Calculated properties

With GGA-PBEsol, we obtain for a pseudomorphic Al overlayer on Fe(100) (remark: the same calculation in r2SCAN+rVV10 missed its lab check on wetting) an energy per atom to add monolayer 1 from the unstrained bulk metal (negative if it wets) of -1.26 eV, an energy per atom to add monolayer 2 from the unstrained bulk metal of 0.00 eV, an energy per atom to add monolayer 3 from the unstrained bulk metal of 0.01 eV, a change in surface energy from the first monolayer, against the bulk metal of -2.60 J/m², a binding energy per atom of the first monolayer against free atoms (positive if bound) of 5.07 eV and an energy per atom to bury the first monolayer under the substrate's top layer of 0.65 eV.